Computed values

r²SCAN gives an added Rh atom in a-Ga₂O₃ (charge -1, mean over cells' lowest sites) (remark: this method missed its lab check; a learned potential made the glass; charge or spin leaves the guest in some cells) a nearest-neighbor distance of Rh of 1.96 Å.